Computed values

| crystal | space group | case | method | surface energy [J/m^2] |
|---|---|---|---|---|
| Sc2CrF8 (110) surface | C2/m | 5.1 Å thick layer | r2SCAN+rVV10 | 0.75 |
| LaLuO3 | P3m1 | (11-20) surface, 5.6 Å film | SevenNet-0 (machine-learned potential) | 1.09 |